Task: estimate the PET-OMat-S (machine-learned potential) result for a (11-20) slab of rhombohedral CoCu3Al2 [R-3m] (5.8 Å film).
Answer: E_surf 1.1 J/m²

Q: What does SevenNet-l3i5 (machine-learned potential) give for the (111) surface of L12 Ag3Au [Pm-3m] (7.0 Å film)?
A: The E_surf is 0.7 J/m².

Q: What does MACE-MPA-0 (machine-learned potential) give for a (0001) slab of D019 WCo3 [P6_3/mmc] (6.1 Å film)?
A: The E_surf is 2.6 J/m².

Task: estimate the r²SCAN result for a (010) slab of demicheleite-(I) (BiSI) (8.4 Å film).
Answer: E_surf 0.3 J/m²

Q: What does WC give for the (110) surface of galena (PbS) [Fm-3m] (6.4 Å film) (remark: doubtful: it includes the strain energy of another functional's geometry)?
A: The E_surf is 0.8 J/m².

Q: What does GGA-PBE give for the (100) surface of Ti2BC [P21/m] (13.1 Å film) (remark: doubtful: it includes the strain energy of another functional's geometry)?
A: The E_surf is 1.6 J/m².

Q: What does GGA-PBEsol give for a (100) slab of monoclinic HfNb3Ti2C6 [C2/m] (6.6 Å film)?
A: The E_surf is 1.8 J/m².

Q: What does DFT-LDA give for the (111) surface of Li3Sb [Pm-3m] (7.1 Å film)?
A: The E_surf is 0.5 J/m².